{"formula": "MnPd6In", "sg": "Cmmm", "xc": "DFT (PBEsol)", "density of states N(E) averaged over approximately E_F ± 0.4 eV [states/eV per atom]": 0.788, "DOS spin polarization near E_F [%]": 6.82, "largest on-site spin moment [Bohr magnetons]": 3.906, "energy per atom referenced to the I4mm atomic arrangement [meV/atom]": 3.095}
{"formula": "Zr8Zn4InGa3", "sg": "Immm", "case": "-1.5% biaxial strain in the (010) plane", "xc": "DFT (PBEsol)", "density of states N(E) averaged over approximately E_F ± 0.4 eV [states/eV per atom]": 0.703, "strain energy per atom [meV/atom]": 3.400, "average in-plane stress (σ_xx + σ_yy)/2 (tensile > 0) [GPa]": -2.035}
{"formula": "NiCu4", "sg": "P42/m", "case": "under 12 GPa", "xc": "DFT (PBEsol)", "density of states N(E) averaged over approximately E_F ± 0.4 eV [states/eV per atom]": 0.461}
{"formula": "Mn2Ni3AlS8", "sg": "R-3m", "xc": "DFT (PBEsol)", "density of states N(E) averaged over approximately E_F ± 0.4 eV [states/eV per atom]": 0.561, "DOS spin polarization near E_F [%]": -13.27, "largest on-site spin moment [Bohr magnetons]": 2.778}
{"formula": "Y4Co2Sn5", "sg": "C2/m", "xc": "DFT (PBEsol)", "density of states N(E) averaged over approximately E_F ± 0.4 eV [states/eV per atom]": 0.662, "Hill-averaged shear modulus G_H [GPa]": 42.80, "aggregate Young's modulus Y (VRH) [GPa]": 109.9, "ν_VRH": 0.284, "aggregate compressional wave velocity V_P [km/s]": 4.451, "aggregate shear-wave velocity V_S [km/s]": 2.444}
{"formula": "Al2OTeCl2", "sg": "Pmmn", "case": "under 1 GPa", "xc": "v2-sregTM", "density of states N(E) averaged over approximately E_F ± 0.4 eV [states/eV per atom]": 0.131}
{"formula": "MgCdY6Al4", "sg": "P4/mmm", "xc": "hybrid DFT (HSE06)", "density of states N(E) averaged over approximately E_F ± 0.4 eV [states/eV per atom]": 0.412}
{"formula": "ScICl", "sg": "P-1", "xc": "r2SCAN+D3(BJ)", "remark": "doubtful: a label or description may not fit the structure that was computed", "density of states N(E) averaged over approximately E_F ± 0.4 eV [states/eV per atom]": 0.736}
{"formula": "CoPt7", "sg": "Fm-3m", "case": "spin-polarized, FM", "xc": "hybrid DFT (HSE06)", "density of states N(E) averaged over approximately E_F ± 0.4 eV [states/eV per atom]": 0.575, "DOS spin polarization near E_F [%]": -20.46, "largest on-site spin moment [Bohr magnetons]": 2.506}
{"formula": "NbWC2", "sg": "Pmm2", "case": "+2% strain applied along the [100] axis", "xc": "DFT (PBEsol)", "density of states N(E) averaged over approximately E_F ± 0.4 eV [states/eV per atom]": 0.530, "strain energy per atom [meV/atom]": 9.570, "axial stress under uniaxial loading (tensile positive) [GPa]": 14.74}
{"formula": "SrTaO3", "sg": "I4/mcm", "xc": "AM05", "density of states N(E) averaged over approximately E_F ± 0.4 eV [states/eV per atom]": 0.238}
{"formula": "Hf3TiBi2As2", "sg": "P-6m2", "xc": "DFT (r2SCAN)", "density of states N(E) averaged over approximately E_F ± 0.4 eV [states/eV per atom]": 0.353, "energy per atom referenced to the P3m1 atomic arrangement [meV/atom]": 1.776}